Calculated properties

We ran PBE on cubic Zn2Ta [Fd-3m, no. 227] (ε_[111] = -0.5%, uniaxial) and found that its volume is 14.9 Å³ per atom. When unstrained SnCs2I6 (cubic, Fm-3m) is measured, a = 11.628 Å (powder, 298 K, XRD Rietveld refinement). When cubic SnCs2I6 [Fm-3m, no. 225] (ε_[111] = +2%, uniaxial) is calculated with PBE, the lattice constant a is 12.10 Å, the density is 4.303 g/cm³, the mean distance to the nearest neighbour is 3.208 Å, the shortest distance from Sn to its first shell of neighbours is 2.912 Å, the longest distance from Sn to its first shell of neighbours is 2.912 Å and the mean transverse strain is -0.412 %. We ran optB88-vdW on orthorhombic Nb2Ti2CN3 [Pmmm, no. 47] and found that its calculated band gap is 0.00 eV. When monoclinic SnSSe [C2/m, no. 12] is calculated with rev-vdW-DF2, the hole mass (harmonic mean over directions) is 0.708 m_e. We ran LDA on monoclinic AlGa3O6 [Cm, no. 8] (-1.5% biaxial strain parallel to (001)) and found that its volume is 9.8 Å³ per atom. When monoclinic Ti3HfN4 [C2/m, no. 12] (+3% biaxial strain parallel to (001)) is calculated with PET-OMat-S (machine-learned potential), the volume is 10.6 Å³ per atom. We ran rigid-ion Morse (force field) on trigonal ZnMg5O6 [P31m, no. 157] (+2% biaxial strain parallel to (10-10)) and found that its volume is 12.2 Å³ per atom. When trigonal Zn3SSeTe [P3m1, no. 156] is calculated with RPBE, the formation energy is -0.61 eV per atom. When orthorhombic Ti2ScKO6 [Pmm2, no. 25] is calculated with PBEsol+U, the calculated smallest direct gap is 3.503 eV. When rhombohedral Zr2Hf2N3 [R3m, no. 160] is calculated with PET-OMAD-S (machine-learned potential), the lowest optical phonon at the zone centre (negative if imaginary) is 73.64 cm⁻¹. We ran PBE on ZnGa2Se4 [I-4] (on the lattice of ZnIn2Se4) (remark: doubtful) and found that its mean electronic relative permittivity is 7.623 and its long-wavelength refractive index (mean over directions) is 2.761. When CrWN2 [P-6m2] is calculated with PBEsol, the formation energy is -0.52 eV per atom.